Computed values

Cu$_2$Al(11$\bar{2}$1) slab (P6$_1$22)
functional: r2SCAN meta-GGA
surface energy per unit area: 1.49 J/m^2